Computed values

O-deficient site (V_O) with 2 H added, close to the monoclinic HfO2(001)/a-SiO2 interface, located in the monoclinic-phase HfO2, 0.2 Å off interface #1 by HISS (remark: one site in one model; a metastable level in HSE06; includes a wider rearrangement of the stack; the same calculation in HSE06 missed its lab check) → defect level (+1/0) measured from the valence band edge of monoclinic HfO2 2.99 eV